DFT results

monoclinic FeH$_{2}$Br$_{5}$ [P2$_{1}$/m] by HSE -> computed min. direct gap 2.56 eV
rhombohedral Sc$_{2}$GeN [R$\bar{3}$m] by r²SCAN -> scandium electric field gradient (V$_{zz}$) 0.26 ×10²¹ V/m², scandium electric field gradient (EFG) asymmetry parameter 0.00, absolute value of the nuclear quadrupole coupling constant of scandium 1.38 MHz, highest NQR transition frequency for Sc 0.295 MHz, germanium electric field gradient (V$_{zz}$) -24.1 ×10²¹ V/m², germanium electric field gradient (EFG) asymmetry parameter 0.00
Y3Pt4Si4 [Immm] by r²SCAN -> DOS at E$_{F}$ 0.31 per eV per atom
hexagonal AlW$_{2}$TiC$_{2}$ [P6$_{3}$/mmc] by r²SCAN -> R at λ = 450 nm 45 %, R at λ = 550 nm 47 %, R at λ = 633 nm 49 %, R at λ = 650 nm 49 %
monoclinic UK$_{2}$TeO$_{7}$ [P2$_{1}$/c] by r2SCAN with spin–orbit coupling -> valence-band spin splitting 0.00 meV, valence-band spin-splitting constant 0.00 eV Å, spin splitting of the conduction band 0.00 meV, conduction-band spin-splitting coefficient α 0.00 eV Å
Sc8PtCu2 [C2/m] by r²SCAN -> magnetic moment per atom 0.00 μ_B/atom
orthorhombic AuPd$_{2}$Mg$_{3}$Gd$_{2}$La [Amm2] by r²SCAN -> per-atom electron population of the occupied La(5d) states 2.5, mean energy of the filled lanthanum 5d states measured from the Fermi level -1.97 eV, per-atom electron population of the occupied La(4f) states 0.2, mean energy of the filled lanthanum 4f states measured from the Fermi level -1.73 eV, per-atom electron population of the occupied Gd(5d) states 2.3, mean energy of the filled gadolinium 5d states measured from the Fermi level -1.91 eV
triclinic NiCuF$_{5}$ [P$\bar{1}$] by r2SCAN+U -> mean net atomic charge of Cu from Bader analysis 1.49 e, mean net atomic charge of Ni from Bader analysis 1.75 e, mean net atomic charge of F from Bader analysis -0.65 e
monoclinic Mo$_{2}$N$_{3}$ [Cm] by r²SCAN -> resistivity × MFP, worst axis 283 ×10⁻¹⁶ Ω m²
orthorhombic ScMnBa$_{2}$Te$_{5}$ [Cmc2$_{1}$] by r2SCAN+rVV10 -> mean atomic volume 33.9 A^3/atom
orthorhombic Ag$_{5}$Y$_{6}$ [Immm] by r²SCAN -> ΔE$_{f}$ -0.23 eV/atom
rhombohedral Au$_{4}$Ag$_{2}$CaGe [R$\bar{3}$m] by r²SCAN -> imaginary dielectric function ε$_{2}$ (interband only) at 3 eV 6.9, imaginary dielectric function ε$_{2}$ (interband only) at 5 eV 4.6
monoclinic TaNa$_{5}$O$_{5}$ [C2/c] by r²SCAN -> effective electron mass in the b direction 0.50 mₑ, electron effective mass m$_{e}$* at 10° to [101] 0.56 mₑ, electron effective mass m$_{e}$* at 17° to [10$\bar{1}$] 0.58 mₑ
Na3Mn2PaTe6 [C2/m] by r2SCAN+rVV10 -> magnetic moment per atom 0.00 μ_B/atom
rhombohedral In$_{2}$Pd$_{7}$Ba$_{3}$ [R$\bar{3}$m] by r²SCAN -> R at λ = 450 nm 49 %, R at λ = 550 nm 51 %, R at λ = 633 nm 50 %, R at λ = 650 nm 50 %
KPb2CeSe4 [No. 10] by r2SCAN+rVV10 -> d$_{NN}$(Ce–Se) 2.97 Å, d$_{NN}$(Pb–Se) 3.02 Å, d$_{NN}$(K–Se) 3.12 Å
tetragonal Ti$_{3}$Ac$_{2}$Cs$_{2}$O$_{10}$ [I4/mmm] by r²SCAN -> mean net atomic charge of Cs from Bader analysis 0.84 e, mean net atomic charge of Ac from Bader analysis 2.29 e, mean net atomic charge of Ti from Bader analysis 2.29 e, mean net atomic charge of O from Bader analysis -1.32 e
orthorhombic ZnPt$_{2}$Ba$_{2}$ [Fdd2] by r²SCAN -> d$_{NN}$(Pt–Zn) 2.61 Å, d$_{NN}$(Ba–Pt) 3.19 Å
rhombohedral Y$_{8}$Ge$_{3}$PS$_{4}$ [R$\bar{3}$m] by r²SCAN -> plasma frequency ω$_{p}$ 2.88 eV, root-mean-square Fermi velocity 6.59 ×10⁵ m/s, λ × ρ$_{0}$ 39.9 ×10⁻¹⁶ Ω m², minimum plasma frequency 2.84 eV, maximum Drude plasma frequency 2.90 eV, product of bulk resistivity and mean free path (ρ$_{0λ}$) along the optimal axis 38.8 ×10⁻¹⁶ Ω m²
triclinic Li$_{3}$MnVP$_{2}$O$_{8}$F$_{2}$ [P$\bar{1}$] by r2SCAN+U shifted to the HSE06 gap -> principal refractive index at 589 nm (axis inclined 12° to c) 1.62, index of refraction at 43° to the b-axis for a wavelength of 589 nm 1.70, n (λ = 589 nm, E at 47° to a) 1.83
Ta4Nb4Pt [I4/mmm] by r²SCAN -> imaginary dielectric function ε$_{2}$ (interband only) at 3 eV 16, imaginary dielectric function ε$_{2}$ (interband only) at 5 eV 17
monoclinic Eu$_{2}$Cs$_{5}$F$_{13}$ [C2/m] by r²SCAN -> saturation magnetization 0.25 T, spin polarization ratio at the Fermi level 99 %
Tl2KRb3I6 [C2/m] by r2SCAN+rVV10 -> per-atom electron population of the occupied Tl(6p) states 0.9, per-atom electron population of the occupied I(5p) states 5.6, DOS-weighted average of E − E$_{VBM}$ over occupied I 5p states -0.98 eV
monoclinic Zn$_{5}$Cu$_{4}$Si [C2/m] by r²SCAN -> mean net atomic charge of Cu from Bader analysis -0.20 e, mean net atomic charge of Zn from Bader analysis 0.16 e, mean net atomic charge of Si from Bader analysis 0.02 e